| formula | symmetry | system | expt. | theory | remark | surface energy [J/m²] |
|---|---|---|---|---|---|---|
| fcc Cu | - | (111) surface plane, slab thickness = 12.6 Å | Cu (Fm-3m): mean surface energy 1.6 J/m² (solid just below melting point, approximate) | PW91 | doubtful: it includes the strain energy of another functional's geometry | 1.24 |
| wurtzite BN | - | (11-20) surface plane, slab thickness = 7.6 Å | - | non-SCC DFTB+LJ (tight binding) | - | 1.46 |
| C49 ZrSi<sub>2</sub> | - | (001) surface plane, slab thickness = 7.3 Å | - | PET-OMat-S (machine-learned potential) | - | 1.53 |
| Ni<sub>2</sub>Pt | Immm, orthorhombic | (001) surface plane, slab thickness = 11.6 Å | - | PET-OMat-S (machine-learned potential) | - | 2.03 |
| IrRuSi<sub>4</sub> | R-3m, rhombohedral | (11-20) surface plane, slab thickness = 7.6 Å | - | optB88-vdW | doubtful: it includes the strain energy of another functional's geometry | 1.46 |
| TiGeSi | Fdd2, orthorhombic | (010) surface plane, slab thickness = 10.7 Å | - | LDA | - | 2.05 |
| Al2MnCu | P4/mmm | (110) surface, 6.0 Å film | - | PBEsol | doubtful: it includes the strain energy of another functional's geometry | 1.76 |
| B2 AlNi | - | (110) surface plane, slab thickness = 22.3 Å | - | PBEsol | - | 1.80 |
| AlY<sub>3</sub>N<sub>4</sub> | R-3m, rhombohedral | (11-20) surface plane, slab thickness = 8.3 Å | - | PBEsol | - | 2.10 |
| TaLuO<sub>4</sub> | P2/c, monoclinic | (001) surface plane, slab thickness = 10.5 Å | - | PET-MAD-S 1.6 (machine-learned potential) | - | 1.62 |
| clinopyroxene MgGeO<sub>3</sub> | - | (001) surface plane, slab thickness = 7.7 Å | - | vdW-DF | doubtful: it includes the strain energy of another functional's geometry | 1.35 |
| Ni<sub>2</sub>CoSi<sub>6</sub> | P-3m1, trigonal | (11-20) surface plane, slab thickness = 3.8 Å | - | PBE | - | 1.38 |
| TiO<sub>2</sub>-II | - | (100) surface plane, slab thickness = 9.1 Å | TiO2 (rutile, P42/mnm): mean surface energy 2.2 J/m² (surface enthalpy) | SevenNet-l3i5 (machine-learned potential) | - | 1.09 |
| NaCl-type MgSe | - | (001) surface plane, slab thickness = 16.3 Å | - | PET-OMAD-S (machine-learned potential) | - | 0.37 |
| Pb<sub>4</sub>Pt | Ccce, orthorhombic | (001) surface plane, slab thickness = 6.7 Å | - | PBE | doubtful: it includes the strain energy of another functional's geometry | 0.48 |
| Cd2Zn3S5 | R3m | (11-20) surface, 6.0 Å film | - | PBE | - | 0.35 |
| Al<sub>3</sub>GaIn<sub>2</sub>As<sub>6</sub> | C2/m, monoclinic | (100) surface plane, slab thickness = 13.6 Å | - | vdW-DF | doubtful: it includes the strain energy of another functional's geometry | 0.42 |
| CaRuO3 | Pnma | (100) surface, 8.3 Å film | - | PBEsol | - | 1.40 |
| alpha-quartz SiO2 | P3221 | (0001) surface, 5.5 Å film | SiO2 (quartz, P3121): mean surface energy 0.78 J/m² (powder) | LDA | doubtful: it includes the strain energy of another functional's geometry | 2.45 |
| AlInP<sub>2</sub> | P3m1, trigonal | (11-20) surface plane, slab thickness = 18.0 Å | - | LDA | doubtful: it includes the strain energy of another functional's geometry | 0.79 |
| BiSbSTe2 | Cm | (010) surface, 4.2 Å film | - | PBEsol | - | 0.26 |
| IrO2 | P42/mnm | (001) surface, 4.7 Å film | - | MACE-MPA-0 (machine-learned potential) | - | 2.08 |
| CdMgTe<sub>2</sub> | P3m1, trigonal | (11-20) surface plane, slab thickness = 9.3 Å | - | LDA | doubtful: it includes the strain energy of another functional's geometry | 0.38 |
| RuHfSr<sub>2</sub>O<sub>6</sub> | I4/m, tetragonal | (100) surface plane, slab thickness = 5.6 Å | - | MACE-MPA-0 (machine-learned potential) | - | 1.10 |